Simulation summary

We ran r2SCAN meta-GGA on YNi5B2 (Immm) and found that its absorption cross section per unit volume of a small sphere in water from 400 to 700 nm is 16 μm²/μm³ and its absorption cross section per unit volume of a small sphere in water from 700 to 1350 nm is 3.8 μm²/μm³.

When BaBe2(AsO4)2 (P-3m1) is calculated with r²SCAN shifted to the HSE06 gap, the long-wavelength refractive index is 1.64, the electronic part of the relative permittivity (ε_el) is 2.69, the real part of the complex refractive index at 589 nm is 1.65, the birefringence Δn at long wavelengths is 0.026, the optical birefringence at 589 nm is 0.027 and the ν_d is 62.

When Sr6CaMn4O13 (P2_1) is calculated with r²SCAN+U, the ΔE_hull is 24 meV/atom and the volumetric mass density is 4.98 g/cm³.

When C8H18N2S (P-1) is calculated with r²SCAN+rVV10, the electron effective mass m_n* (density of states) is 5.9 m0, the conduction-band effective DOS at room temperature is 3.6e+20 cm⁻³, the energy of the next conduction band above the lowest one is 0.56 eV, the effective mass (holes) is 26 m0, the m_h* (DOS) is 15 m0 and the effective density of states at the valence band edge at room temperature is 1.5e+21 cm⁻³.